When the aqueous cleavage of the Si-N bond of Si(NH2)3-NHSi(NH2)3 (a cluster model of silicon nitride) by water (helped by H3PO4) (3 further explicit waters, etchant at 1 mol/L, an alternative to the lowest path found, associative path) is calculated with LC-ωPBE-D3(BJ)/SMD//B3LYP-D4 (remark: this method missed its lab check; ωB97M-V's Si-N barriers are far below those from measured etch rates), the activation free energy at 25 °C (largest rise from the reactants or any earlier minimum) is 48.6 kJ/mol.

When the aqueous cleavage of the Si-O bond of Si(OSiH3)3-OH (a cluster model of SiO2) by acetic acid (3 further explicit waters, etchant at 1 mol/L, associative path) is calculated with r2SCAN-D4/SMD//B3LYP-D4 (remark: this method missed its lab check), the activation free energy at 25 °C (largest rise from the reactants or any earlier minimum) is 66.5 kJ/mol and the log₁₀(k_TST/s⁻¹) per bond (25 °C, [etchant] = 1 M) is 1.1.

We ran LC-ωPBE-D3(BJ)/SMD//B3LYP-D4 on Si–N bond scission by N(CH3)4⁺/OH⁻ in water for the Si(NH2)3-N(SiH3)2 cluster model of silicon nitride (associative mechanism, 3 additional explicit waters, preformed etchant complex at 1 mol/L) (remark: this method missed its lab check; ωB97M-V's Si-N barriers are far below those from measured etch rates) and found that its activation free energy at 25 °C (largest rise from the reactants or any earlier minimum) is 64.5 kJ/mol and its log10(k_Eyring/s⁻¹) per bond at 25 °C with 1 mol/L pre-associated etchant is 1.5.

We ran PBE0-D3(BJ)/SMD//B3LYP-D4 on the aqueous cleavage of the Ge-O bond of GeF3-OGe(OH)3 (a cluster model of GeO2) by H3PO4 (3 further explicit waters, etchant at 1 mol/L, associative path) (remark: this method missed its lab check) and found that its activation free energy at 25 °C (largest rise from the reactants or any earlier minimum) is 46.0 kJ/mol and its log₁₀(k_TST/s⁻¹) per bond (25 °C, [etchant] = 1 M) is 4.7.

We ran ωB97M-V/C-PCM//B3LYP-D4 on the [B(OH)F2-F]⁻ + OH⁻ reaction (B–F bond cleavage, aqueous) (microsolvated by 3 extra waters, 1 mol/L etchant, direct reaction without forming an adduct, not the most favorable path found) (remark: this method missed its lab check; continuum solvation is poor at so high a charge) and found that its activation free energy at 25 °C (largest rise from the reactants or any earlier minimum) is 140.7 kJ/mol.

When OH⁻-induced Ge–Ge cleavage of GeF3-GeH3 in water (cluster model for Ge) (1 M etchant, 3 more waters treated explicitly, associative channel) is calculated with PBE0-D3(BJ)/SMD//B3LYP-D4 (remark: this method missed its lab check; ωB97M-V's barriers for Ge and SiGe are far above those from measured etch rates), the activation free energy at 25 °C (largest rise from the reactants or any earlier minimum) is 134.0 kJ/mol and the log₁₀(k_TST/s⁻¹) per bond (25 °C, [etchant] = 1 M) is -10.7.

When Si–N bond cleavage by aqueous HF2⁻ in the silicon nitride cluster model SiF3-NH2 (1 M etchant, 3 more waters treated explicitly, associative channel) is calculated with DLPNO-CCSD(T)/CBS//B3LYP-D4 plus ωB97M-V/SMD solvation (remark: this method missed its lab check; another path, with a much lower barrier, may be taken instead; ωB97M-V's Si-N barriers are far below those from measured etch rates), the activation free energy at 25 °C (largest rise from the reactants or any earlier minimum) is 44.1 kJ/mol and the log₁₀(k_TST/s⁻¹) per bond (25 °C, [etchant] = 1 M) is 5.1.

We ran LC-ωPBE-D3(BJ)/SMD//B3LYP-D4 on the aqueous cleavage of the Si-O bond of Si(CH3)2(OH)-OSiH3 (a cluster model of a low-k organosilicate) by acid hydrolysis with H3O⁺ (3 further explicit waters, etchant at 1 mol/L, an alternative to the lowest path found, direct path with no adduct) (remark: this method missed its lab check; probably too high, as the hydronium must stay beside the bond) and found that its activation free energy at 25 °C (largest rise from the reactants or any earlier minimum) is 105.3 kJ/mol.

When aqueous-phase scission of the molybdenum–oxygen bond in MoO2(OH)-OMoO2OH (a molecular model for MoO3) by the OH⁻ ion (extra explicit H2O: 3, etchant: 1 mol/L, reaction type: hydrolysis) is calculated with ωB97M-V/SMD//B3LYP-D4 (remark: this method missed its lab check; the metal has fewer neighbors than in many solids, so may react far more easily than its film; the metal may hold too few waters; ωB97M-V's barriers on metals are below measured ones; forms with a further bridge, which can be much lower, were left out), the activation free energy at 25 °C (largest rise from the reactants or any earlier minimum) is 24.7 kJ/mol and the log₁₀(k_TST/s⁻¹) per bond (25 °C, [etchant] = 1 M) is 8.5.

When the aqueous cleavage of the Si-N bond of SiF-NH at a corner of the cage Si4(NH)6, whose other corners bear H (a cluster model of silicon nitride) by water (alternative associative route rather than the lowest found, in neat water with 3 additional explicit waters) is calculated with LC-ωPBE-D3(BJ)/SMD//B3LYP-D4 (remark: this method missed its lab check; ωB97M-V's Si-N barriers are far below those from measured etch rates), the activation free energy at 25 °C (largest rise from the reactants or any earlier minimum) is 77.1 kJ/mol.

We ran ωB97M-V/SMD//B3LYP-D4 on H3PO4-assisted aqueous Si–N bond hydrolysis at Si(NH2)2-NH in the cyclic silicon nitride cluster model Si(NH2)2NH(SiH2NH) (1 M etchant, 3 more waters treated explicitly, associative channel) (remark: this method missed its lab check; probably overstates the barrier, as another protonated group would leave first; another path, with a much lower barrier, may be taken instead; ωB97M-V's Si-N barriers are far below those from measured etch rates) and found that its activation free energy at 25 °C (largest rise from the reactants or any earlier minimum) is 85.6 kJ/mol and its log₁₀(k_TST/s⁻¹) per bond (25 °C, [etchant] = 1 M) is -2.2.

When HF-mediated Si–O bond scission in the SiO2 model cluster Si(OSiH3)(OH)F-OSiH3 in water (3 added explicit waters, c(etchant) = 1 mol/L, associative path instead of the lowest path located) is calculated with r2SCAN-D4/SMD//B3LYP-D4 (remark: this method missed its lab check), the activation free energy at 25 °C (largest rise from the reactants or any earlier minimum) is 38.2 kJ/mol.

When the wet-etch step in which liquid water breaks the Si-C bond of Si(CH2SiH3)(OH)2-CH2SiH3 (cluster model for SiC or SiCO) (alternative associative route rather than the lowest found, in neat water with 3 additional explicit waters) is calculated with r2SCAN-D4/SMD//B3LYP-D4 (remark: this method missed its lab check), the activation free energy at 25 °C (largest rise from the reactants or any earlier minimum) is 174.7 kJ/mol.

We ran LC-ωPBE-D3(BJ)/SMD//B3LYP-D4 on the aqueous cleavage of the Al-O bond of [C2H8AlO8]⁺ (SMILES O=C1[O][Al+:1](<-[OH2])(<-[OH2])(<-[OH2])(<-[OH2:2])[O]C1=O, between its mapped atoms) by water (3 further explicit waters, in pure water, water exchange) (remark: this method missed its lab check; ωB97M-V's barriers on metals are below measured ones) and found that its activation free energy at 25 °C (largest rise from the reactants or any earlier minimum) is 34.2 kJ/mol and its log10 of the per-bond transition state theory rate in s⁻¹ at 25 °C in pure H2O is 6.8.

When the aqueous oxidation of the Si-Si bond of SiF-Si across the dimer of a nine-atom cage cut from Si(100) and capped with H (a cluster model of silicon) by H2O2 (3 further explicit waters, etchant at 1 mol/L, multistep oxidation) is calculated with ωB97M-V/SMD//B3LYP-D4 (remark: this method missed its lab check), the activation free energy at 25 °C (largest rise from the reactants or any earlier minimum) is 85.9 kJ/mol, the log₁₀(k_TST/s⁻¹) per bond (25 °C, [etchant] = 1 M) is -2.3 and the log10 of the dilute-limit bimolecular TST rate constant per bond in M⁻¹ s⁻¹ at 25 °C is -2.3.

When the Si(NHSiH3)3-NH2 + HCl reaction in water (Si–N bond breaking, silicon nitride cluster model) (associative mechanism, 3 additional explicit waters, preformed etchant complex at 1 mol/L) is calculated with LC-ωPBE-D3(BJ)/SMD//B3LYP-D4 (remark: this method missed its lab check; ωB97M-V's Si-N barriers are far below those from measured etch rates), the activation free energy at 25 °C (largest rise from the reactants or any earlier minimum) is 60.2 kJ/mol and the log10(k_Eyring/s⁻¹) per bond at 25 °C with 1 mol/L pre-associated etchant is 2.2.

When the Si(NHSiH3)3-NH2 + H2SO4 reaction in water (Si–N bond breaking, silicon nitride cluster model) (associative mechanism, 3 additional explicit waters, preformed etchant complex at 1 mol/L) is calculated with LC-ωPBE-D3(BJ)/SMD//B3LYP-D4 (remark: this method missed its lab check; ωB97M-V's Si-N barriers are far below those from measured etch rates), the activation free energy at 25 °C (largest rise from the reactants or any earlier minimum) is 30.7 kJ/mol and the log10(k_Eyring/s⁻¹) per bond at 25 °C with 1 mol/L pre-associated etchant is 7.4.

When the aqueous-phase scission of the Si-C linkage by H3PO4 in the Si(OH)3-CH3 cluster representing a low-κ SiCOH dielectric (microsolvated by 3 extra waters, 1 mol/L etchant, direct reaction without forming an adduct, not the most favorable path found) is calculated with ωB97M-V/SMD//B3LYP-D4 (remark: this method missed its lab check), the activation free energy at 25 °C (largest rise from the reactants or any earlier minimum) is 188.4 kJ/mol.

When aqueous-phase scission of the silicon–germanium bond in Si(GeH3)(OH)2-GeH3 (a molecular model for SiGe) by the OH⁻ ion (1 M etchant, 3 more waters treated explicitly, associative channel) is calculated with ωB97M-V/C-PCM//B3LYP-D4 (remark: this method missed its lab check; ωB97M-V's barriers for Ge and SiGe are far above those from measured etch rates), the activation free energy at 25 °C (largest rise from the reactants or any earlier minimum) is 44.4 kJ/mol and the log₁₀(k_TST/s⁻¹) per bond (25 °C, [etchant] = 1 M) is 5.0.

We ran ωB97M-V/C-PCM//B3LYP-D4 on the aqueous oxidation of the Si-Ge bond of SiF3-GeH3 (a cluster model of SiGe) by peracetic acid (3 further explicit waters, etchant at 1 mol/L, multistep oxidation) (remark: this method missed its lab check; ωB97M-V's barriers for Ge and SiGe are far above those from measured etch rates) and found that its activation free energy at 25 °C (largest rise from the reactants or any earlier minimum) is 61.5 kJ/mol and its log₁₀(k_TST/s⁻¹) per bond (25 °C, [etchant] = 1 M) is 2.0.

When the aqueous oxidation of the Si-Si bond of SiH-Si across the dimer of a nine-atom cage cut from Si(100) and capped with H (a cluster model of silicon) by HO2⁻ (microsolvated by 3 additional H2O, etchant at 1 M, multistep oxidative route, not the lowest identified) is calculated with ωB97M-V/SMD//B3LYP-D4 (remark: this method missed its lab check), the activation free energy at 25 °C (largest rise from the reactants or any earlier minimum) is 47.4 kJ/mol.

When the aqueous oxidation of the Si-Si bond of Si(OSiH3)(SiH3)(OH)-SiH3 (a cluster model of silicon with oxygen) by peracetic acid (1 M etchant, +3 explicit H2O, multi-step oxidation) is calculated with PBE0-D3(BJ)/SMD//B3LYP-D4 (remark: this method missed its lab check), the activation free energy at 25 °C (largest rise from the reactants or any earlier minimum) is 72.5 kJ/mol and the log₁₀(k_TST/s⁻¹) per bond (25 °C, [etchant] = 1 M) is 0.1.

When the aqueous-phase hydrolysis of the Ga-P linkage by water in the GaCl2(H2O)-PH2 cluster representing GaP (hydrolysis in pure water, 3 additional explicit water molecules) is calculated with LC-ωPBE-D3(BJ)/SMD//B3LYP-D4 (remark: this method missed its lab check; the metal has fewer neighbors than in many solids, so may react far more easily than its film; the metal may hold too few waters; ωB97M-V's barriers on metals are below measured ones), the activation free energy at 25 °C (largest rise from the reactants or any earlier minimum) is 48.3 kJ/mol and the log10 of the per-bond transition state theory rate in s⁻¹ at 25 °C in pure H2O is 4.3.

We ran r2SCAN-D4/SMD//B3LYP-D4 on the aqueous oxidation of the Si-Si bond of SiH2(OH)-SiH2OH (a cluster model of silicon) by peracetic acid (3 further explicit waters, etchant at 1 mol/L, multistep oxidation) (remark: this method missed its lab check) and found that its activation free energy at 25 °C (largest rise from the reactants or any earlier minimum) is 47.9 kJ/mol and its log₁₀(k_TST/s⁻¹) per bond (25 °C, [etchant] = 1 M) is 4.4.

When aqueous-phase scission of the germanium–silicon bond in Ge(OH)2F-SiH3 (a molecular model for SiGe) by the OH⁻ ion (3 added explicit waters, c(etchant) = 1 mol/L, associative path instead of the lowest path located) is calculated with PBE0-D3(BJ)/SMD//B3LYP-D4 (remark: this method missed its lab check; ωB97M-V's barriers for Ge and SiGe are far above those from measured etch rates), the activation free energy at 25 °C (largest rise from the reactants or any earlier minimum) is 107.9 kJ/mol.

When aqueous-phase scission of the silicon–germanium bond in SiF3-GeH3 (a molecular model for SiGe) by the OH⁻ ion (1 M etchant, 3 more waters treated explicitly, associative channel) is calculated with ωB97M-V/SMD//B3LYP-D4 (remark: this method missed its lab check; ωB97M-V's barriers for Ge and SiGe are far above those from measured etch rates), the activation free energy at 25 °C (largest rise from the reactants or any earlier minimum) is 50.4 kJ/mol and the log₁₀(k_TST/s⁻¹) per bond (25 °C, [etchant] = 1 M) is 4.0.

When the aqueous oxidation of the Si-Si bond of Si(OH)3-SiH2BH3⁻ (a cluster model of boron-doped silicon) by H2O2 (3 further explicit waters, etchant at 1 mol/L, an alternative to the lowest path found, one-step oxidation) is calculated with ωB97M-V/C-PCM//B3LYP-D4 (remark: this method missed its lab check), the activation free energy at 25 °C (largest rise from the reactants or any earlier minimum) is 125.3 kJ/mol.

We ran PBE0-D3(BJ)/SMD//B3LYP-D4 on Ge–Ge bond scission in Ge(GeH3)(OH)2-GeH3 (Ge cluster model) by aqueous OH⁻ in the presence of N(CH3)4⁺ (associative mechanism, 3 additional explicit waters, preformed etchant complex at 1 mol/L) (remark: this method missed its lab check; ωB97M-V's barriers for Ge and SiGe are far above those from measured etch rates) and found that its activation free energy at 25 °C (largest rise from the reactants or any earlier minimum) is 61.4 kJ/mol and its log10(k_Eyring/s⁻¹) per bond at 25 °C with 1 mol/L pre-associated etchant is 2.0.

We ran LC-ωPBE-D3(BJ)/SMD//B3LYP-D4 on the aqueous cleavage of the Ge-Si bond of Ge(OH)3-SiH3 (a cluster model of SiGe) by OH⁻ (3 further explicit waters, etchant at 1 mol/L, associative path) (remark: this method missed its lab check; ωB97M-V's barriers for Ge and SiGe are far above those from measured etch rates) and found that its activation free energy at 25 °C (largest rise from the reactants or any earlier minimum) is 94.6 kJ/mol and its log₁₀(k_TST/s⁻¹) per bond (25 °C, [etchant] = 1 M) is -3.8.

We ran r2SCAN-D4/SMD//B3LYP-D4 on HBr-mediated In–Sb bond scission in the InSb model cluster InCl2(H2O)-SbH2 in water (explicit solvation by 3 further H2O, 1 mol/L etchant with its constituents already together, a pathway other than the lowest identified, initiated by coordination of the new group to the metal) (remark: this method missed its lab check; the metal has fewer neighbors than in many solids, so may react far more easily than its film; the metal may hold too few waters; ωB97M-V's barriers on metals are below measured ones) and found that its activation free energy at 25 °C (largest rise from the reactants or any earlier minimum) is 86.5 kJ/mol.

When the aqueous cleavage of the Si-O bond of Si(OCH3)2(CH2OC(O)(CH2CH2CH3))-OCH3 by acid hydrolysis with H3O⁺ (3 further explicit waters, etchant at 1 mol/L, associative path) is calculated with PBE0-D3(BJ)/SMD//B3LYP-D4 (remark: this method missed its lab check; probably too high, as the hydronium must stay beside the bond), the activation free energy at 25 °C (largest rise from the reactants or any earlier minimum) is 69.8 kJ/mol and the log₁₀(k_TST/s⁻¹) per bond (25 °C, [etchant] = 1 M) is 0.6.

When the aqueous cleavage of the Sn-O bond of Sn(OH)3-OGa(OH)2(H2O) (a cluster model of an oxide of In, Ga, Zn or Sn, such as IGZO or ITO) by H2O2 (keeping its O-O bond) (1 M etchant, 3 more waters treated explicitly, bond from the metal to the incoming group forms first) is calculated with PBE0-D3(BJ)/SMD//B3LYP-D4 (remark: this method missed its lab check; the metal has fewer neighbors than in many solids, so may react far more easily than its film; the metal may hold too few waters; ωB97M-V's barriers on metals are below measured ones; forms with a further bridge, which can be much lower, were left out), the activation free energy at 25 °C (largest rise from the reactants or any earlier minimum) is 46.4 kJ/mol and the log₁₀(k_TST/s⁻¹) per bond (25 °C, [etchant] = 1 M) is 4.7.